Within r²SCAN, Nb5Bi (Cmmm) is found to have a DOS within ~0.4 eV of EF of 0.759 states/eV per atom.

Ga₆AlSb₇ (R3m) was studied in PET-MAD-S 1.6 (machine-learned potential), where its Hill shear modulus equals 27.72 GPa, its VRH-averaged elastic modulus E equals 70.01 GPa, its elastic stiffness constant C11 equals 92.20 GPa, its elastic stiffness constant C12 equals 30.85 GPa, its elastic stiffness constant C13 equals 24.60 GPa and its elastic stiffness constant C33 equals 98.22 GPa.

Al₂BAs₃ (Imm2) (+1% equibiaxial strain in (100), other strain components zero) was studied in r²SCAN, where its energy relative to the unstrained structure equals 2.884 meV/atom and its ⟨σ∥⟩ (tension positive) equals 2.301 GPa.

Within HSE, Sn2Ge2Te7Se (P1) (remark: doubtful: it includes the strain energy of another functional's geometry) is found to have a formation enthalpy of -0.09 eV/atom.

ordered Cd₀.₄Zn₀.₆Se₀.₈Te₀.₂ (Imm2) (in the unit cell of Mg₂Zn₃Se₄Te) was studied in r²SCAN (remark: doubtful), where its ⟨ε∞⟩ equals 6.783 and its long-wavelength refractive index n∞ averaged over polarisation directions equals 2.604.

La₂RuSe (P4/mmm) was studied in MACE-MPA-0 (machine-learned potential), where its elastic stiffness constant C44 equals 19.90 GPa and its isotropic Poisson ratio (VRH) equals 0.340.

Within SevenNet-0 (machine-learned potential), Cu₂TlBSe₄ (I4̄) is found to have an isotropic aggregate VS of 1.422 km s⁻¹ and a Debye temperature derived from elastic moduli of 171.8 K.

Within MACE-MPA-0 (machine-learned potential), Zr₂VFe₃ (R3̄m) is found to have an average volume per atom of 15.0 Å³/atom.